First-principles data

monoclinic ZrO2 [P21/c], Nb on Zr's site next to interstitial O, charge 0, spin 1/2, about C1 symmetry, nucleus: Zr with 8 O at 2.07 to 2.36 Å, 2.12 Å from the atom with the most spin
functional: HSE06
remark: this charge is never the stable one; the isotropic part is numerically unsure by about 3 MHz; the isotropic part lacks core polarization
isotropic component of the ⁹¹Zr hyperfine tensor: 17.2 MHz

HfZrO4 [Pc], La on Hf's site next to Ta on Hf's site, polar orthorhombic phase, Hf and Zr in alternate (001) planes, charge -1, spin 1/2, about C1 symmetry, nucleus: Zr with 7 O at 2.04 to 2.26 Å, 3.45 Å from the atom with the most spin
functional: DD-PBE0 on HSE06 geometries
remark: hardly checked against measurements for such a metal; the isotropic part is numerically unsure by about 3 MHz; the isotropic part lacks core polarization
isotropic component of the ⁹¹Zr hyperfine tensor: -7.94 MHz